Computed values

formula; case; functional; remark; surface excess energy per unit area relative to the parent crystal, averaged over both sides [J m-2]; relative energy with the bulk monoclinic (P21/c) phase set to zero [meV per cation]; magnitude of the vacuum potential step across the slab [eV]
free-standing (011) slab of nonpolar orthorhombic (Pbcn) HfO₂ with 3 cation layers; 4.9 x 5.7 x 5.2 Å reference cell for hkl, uncovered surfaces; LDA on r2SCAN+rVV10 geometries; "not checked against measurements; the film left that phase as it relaxed, and what it became depends on the search"; 1.652; 1485.7; 0.00
polar o-phase (Pca21) ZrO₂ (100) film with 6 layers of metal ions and vacuum on both sides; unpassivated film, lattice optimized in the film plane, pre-relaxation areas, c is the polar axis; LDA on r2SCAN+rVV10 geometries; "not checked against measurements; the film left that phase as it relaxed, and what it became depends on the search"; 1.290; 385.5; 0.00